Simulation summary

| Compound | Case | Method | Nearest Ir neighbour distance from the P solute [angstrom] | Bader charge on the P solute atom [e] | Voronoi cell volume of the P solute [Å^3] |
|---|---|---|---|---|---|
| P impurity at the Σ9 (221)[11̄0] symmetric tilt grain boundary in face-centered cubic Ir | site of lowest segregation energy, one solute atom per 0.89 nm² | r²SCAN | 2.20 | 0.34 | 11.7 |